DFT results

| compound | space group | system | functional | remark | result |
|---|---|---|---|---|---|
| tetragonal In(110) slab | I4/mmm | body-centred tetragonal structure, 16.0 Å slab, relaxed in the 1×1 cell, cut between atomic planes 2.28 Å apart, for the In atom 2.31 Å below the outermost atom | r²SCAN | in r2SCAN the structure is unstable, or nearly so, even before it's strained | outward displacement from the ideal bulk position -0.08 Å; in-plane displacement from the bulk position 0.00 Å; Bader effective charge Q -0.08 e; shortest In-In interatomic distance 3.179 Å |
| free-standing pristine monolayer h-BN, at 4% biaxial tension | - | - | r2SCAN+rVV10 | - | HOMO energy relative to the vacuum level -6.19 eV; lowest unoccupied level relative to vacuum -1.14 eV |
| an O vacancy near the interface of amorphous SiO2 on amorphous InGaZnO4 | - | 6.3 Å into the amorphous InGaZnO4 from interface 2, at a site bonded to 2 In + 2 Zn | r²SCAN | one site in one model; one charge is only metastable; the glass itself may hold the carrier; not converged with the cell's size; an unsure charge correction; a lower structure may be missing; the same calculation in HSE06 missed its lab check | E(+2/0) − E_V, with E_V of amorphous InGaZnO4 2.16 eV |
| diamond cubic Si | Fd-3m | Ga–Zn complex (GaSi–ZnSi), charge 0, spin 1/2, about Cs symmetry, nucleus: Si with 4 Si at 2.35 to 2.36 Å, 3.8 Å from the atom with the most spin, mean of 2 alike | DD-PBE0 on HSE06 geometries | probably depends on the cell's size; the isotropic part lacks core polarization | ²⁹Si isotropic hyperfine coupling constant -5.22 MHz; ²⁹Si anisotropic hyperfine parameter b (with A∥ = a + 2b) -3.48 MHz |
| InGaZnO4 quenched into the amorphous state at 3 K ps⁻¹ | - | O atom (bonded to 1 In and 3 Ga; 3.65 Å from the defect) at an O vacancy holding one H (charge +1; as H on metal; the missing O was bonded to 3 In and 1 Zn; nearest metals In at 2.1 Å, In at 2.1 Å, In at 2.5 Å, Zn at 2.7 Å and Ga at 3.1 Å) | LAK on r2SCAN geometries | such values missed their lab check; a learned potential made the glass | oxygen-17 quadrupolar coupling C_Q -2.54 MHz |
| (0001) surface of β-Si3N4 with NH2 and NH coverages of 6.0 and 6.0 nm⁻² | - | surface N atom (bonded to 2 H and Si, and to S of the adsorbate; donating an H bond to N; level with the adsorbate-free surface's top heavy atom) beside adsorbed atomic S, coverage 0.67 per nm² | HSE06 ΔSCF on r2SCAN+rVV10 geometries | its lab check passed, but had no case like this; at best metastable, as a reacted form is lower | N 1s XPS binding energy referred to the vacuum level of the surface before adsorption and calibrated to a single measured peak 404.04 eV; N 1s binding energy shift relative to the substrate peak 3.60 eV |
| gas-phase electron-impact dissociative ionization RuOCl3 + e⁻ → Cl⁺ + RuOCl2 + 2e⁻ | - | - | CCSD(T)//ωB97X-D3(BJ) | not checked against measurements; some of this molecule's thresholds have a large triples correction; a ground state's spin is unsure; spin-contaminated | thermochemical threshold E_th(0 K) 15.12 eV |
| the reaction NiCl* → Ni* + Cl* on Al/Ni-terminated NiAl(110) | - | - | rev-vdW-DF2 | - | d(Ni–Cl) at the transition state for the bond being cleaved 3.06 Å; imaginary frequency of the transition state (magnitude, rigid slab) 60 1/cm; Bader charge on the adsorbate in the transition state (net) -1.30 e; ZPE correction to E_a,fwd -0.01 eV |
| InAs (space group F-43m) doped with Se to 1.1×10²¹ cm⁻³ (6.25% substitution of As) | - | periodic array of neutral dopants, at the undoped r2SCAN+rVV10 lattice, no spin-orbit coupling | TASK on r2SCAN geometries | the same calculation in HSE06 missed its lab check | calculated carrier-induced bandgap shift at matched electron density (undoped host, uniform neutralising background) -0.037 eV |
| reaction cyclo[CH2CH2CH2CH2CHCH]* → cyclo[CH2CH2CH2CHCHCH]* + H* on Al-terminated γ-TiAl(110) | - | - | rev-vdW-DF2 | - | d(C–H) at the transition state for the bond being cleaved 1.65 Å; imaginary frequency of the transition state (magnitude, rigid slab) 1050 1/cm; Bader charge on the adsorbate in the transition state (net) -0.88 e; ZPE correction to E_a,fwd -0.21 eV |
| non-crystalline In–Ga–Zn oxide with [In]:[Ga]:[Zn] = 3:1:2 | - | O atom (bonded to 1 In and 2 Zn; to 1 In and 3 Zn without the defect; 1.54 Å from the defect) at an O vacancy holding two H (charge +2; as one H on metal and a hydroxyl; the missing O was bonded to 1 In, 1 Ga and 2 Zn; nearest metals Zn at 1.7 Å, Ga at 2.0 Å, Zn at 2.1 Å, In at 3.0 Å and Ga at 3.4 Å) | r²SCAN | such values missed their lab check; a learned potential made the glass; includes a lasting rearrangement of the glass | oxygen-17 quadrupolar coupling C_Q 3.42 MHz; EFG asymmetry parameter η 0.15 |
| reaction SiC* → C* + Si* on Si-terminated NbSi2(10-12) | - | - | harmonic transition-state theory on rev-vdW-DF2 | this method missed its lab check on barriers | log₁₀ of the forward rate constant k_f (s⁻¹) at 200 °C -1.1; log₁₀ of the forward rate constant k_f (s⁻¹) at 300 °C 1.4; log₁₀ of the forward rate constant k_f (s⁻¹) at 400 °C 3.1; base-10 logarithm of the per-site reverse rate constant in s⁻¹ at 300 °C and unit coverages 8.9 |
| bulk bcc Nb | - | stress-free | r2SCAN+rVV10 | not checked against measurements | lattice constant a 3.295 Å |
| bare Ir(111) | - | C atom (bonded to 3 H and Ga; C-Ga 2.00 Å) of intact adsorbed GaMe3, coverage 0.98 per nm² | r2SCAN ΔSCF on r2SCAN+rVV10 geometries | not checked against measurements; at best metastable, as a reacted form is lower | shift in carbon 1s binding energy from that of carbon bonded to 3 H and Ga in trimethylgallium vapour, on adding the work function of the surface without the adsorbate -0.86 eV; initial-state part of the C 1s shift (relative to C bonded to 3 H and Ga in gaseous GaMe3, after adding the adsorbate-free surface's work function) 2.03 eV; final-state (screening) part of the C 1s shift (relative to C bonded to 3 H and Ga in gaseous GaMe3, after adding the adsorbate-free surface's work function) -2.89 eV |
| the (10-12)[1-210] symmetric tilt grain boundary in hcp Ru | - | - | r²SCAN | - | distance from the center of the largest interstitial hole to the nearest nucleus 1.89 Å |
| atomic I adsorbed on Ni-terminated δ-Ni2Si(100) (axes b < a < c) | - | - | rev-vdW-DF2 | this method missed its lab check on binding energies | adsorption Gibbs free energy ΔG_ads(T, p) at T = 200 °C and p = 10 Pa, harmonic approximation -2.11 eV; adsorption Gibbs free energy ΔG_ads(T, p) at T = 300 °C and p = 10 Pa, harmonic approximation -1.90 eV; adsorption Gibbs free energy ΔG_ads(T, p) at T = 400 °C and p = 10 Pa, harmonic approximation -1.70 eV |